| crystal | space group | functional | remark | result |
|---|---|---|---|---|
| Zr$_3$GeAs$_2$ | Immm | DFT (r2SCAN) | - | elastic constant C$_{11}$ 210 GPa; elastic constant C$_{12}$ 36.7 GPa; elastic constant C$_{13}$ 121 GPa; elastic constant C$_{22}$ 298 GPa; elastic constant C$_{23}$ 37.3 GPa; elastic constant C$_{33}$ 208 GPa |
| Ti$_3$Ni$_4$As$_4$ | Pm | DFT (r2SCAN) | - | elastic constant C$_{46}$ 2.6 GPa |
| MnPdAuIn | F-43m | DFT (r2SCAN) | - | elastic constant C$_{11}$ 134 GPa; elastic constant C$_{12}$ 124 GPa; elastic constant C$_{44}$ 62.0 GPa |
| ZrNb$_2$Ga$_4$ | I4/mmm | DFT (r2SCAN) | - | elastic constant C$_{11}$ 248 GPa; elastic constant C$_{12}$ 113 GPa; elastic constant C$_{13}$ 80.6 GPa; elastic constant C$_{33}$ 253 GPa; elastic constant C$_{44}$ 73.7 GPa; elastic constant C$_{66}$ 141 GPa |
| Zr2Ag3 | P4/nmm | DFT (r2SCAN) | - | elastic constant C$_{11}$ 147 GPa; elastic constant C$_{12}$ 113 GPa; elastic constant C$_{13}$ 94.3 GPa; elastic constant C$_{33}$ 172 GPa; elastic constant C$_{44}$ 63.4 GPa; elastic constant C$_{66}$ 86.6 GPa |
| CaMg$_3$O$_4$ | Pmmm | DFT (r2SCAN) | - | elastic constant C$_{11}$ 308 GPa; elastic constant C$_{12}$ 78.9 GPa; elastic constant C$_{13}$ 59.5 GPa; elastic constant C$_{22}$ 271 GPa; elastic constant C$_{23}$ 85.2 GPa; elastic constant C$_{33}$ 313 GPa |
| CuMnGeS4 | Imma | DFT (r2SCAN) | - | elastic constant C$_{11}$ 135 GPa; elastic constant C$_{12}$ 32.9 GPa; elastic constant C$_{13}$ 64.2 GPa; elastic constant C$_{22}$ 142 GPa; elastic constant C$_{23}$ 72.8 GPa; elastic constant C$_{33}$ 114 GPa |
| SrZnCo(PO4)2 | P-1 | r²SCAN+U | - | elastic constant C$_{11}$ 175 GPa; elastic constant C$_{12}$ 69.9 GPa; elastic constant C$_{13}$ 67.9 GPa; elastic constant C$_{22}$ 109 GPa; elastic constant C$_{23}$ 63.1 GPa; elastic constant C$_{33}$ 147 GPa |
| Cu$_2$Au$_2$Ge | C2/m | DFT (r2SCAN) | elastically unstable | elastic constant C$_{46}$ -22.1 GPa |
| YCo$_3$Zn$_2$ | P6/mmm | DFT (r2SCAN) | - | elastic constant C$_{11}$ 210 GPa; elastic constant C$_{12}$ 97.1 GPa; elastic constant C$_{13}$ 70.3 GPa; elastic constant C$_{33}$ 246 GPa; elastic constant C$_{44}$ 47.8 GPa |
| TiW$_3$(PO$_4$)$_6$ | P1 | r²SCAN+U | - | elastic constant C$_{24}$ 12.4 GPa; elastic constant C$_{25}$ -7.7 GPa; elastic constant C$_{26}$ 4.8 GPa; elastic constant C$_{34}$ -2.9 GPa; elastic constant C$_{35}$ -9.7 GPa; elastic constant C$_{36}$ 4.3 GPa |
| TiV$_2$Pt | Ama2 | DFT (r2SCAN) | - | elastic constant C$_{11}$ 411 GPa; elastic constant C$_{12}$ 122 GPa; elastic constant C$_{13}$ 122 GPa; elastic constant C$_{22}$ 297 GPa; elastic constant C$_{23}$ 117 GPa; elastic constant C$_{33}$ 303 GPa |